HSE06 predicts that Na2Cd2AsP (P-4m2) has an energy relative to the composition-weighted average of NaCdAs and NaCdP in their F-43m forms of 3.074 meV atom⁻¹.